DFT results

1. trigonal Zn<sub>8</sub>S<sub>5</sub>Se<sub>2</sub>Te (P3m1), neutral vacancy on the Se sublattice (site 1 of 2), 48-site supercell, all Δμ = 0 relative to the elemental phases: DFT-r2SCAN formation energy 3.84 eV
2. Cu2Sb-type MnAlGe (P4/nmm), Co substituting for Al, 1 in 8: DFT (LDA) (remark: doubtful: it includes the strain energy of another functional's geometry) substitution energy 0.73 eV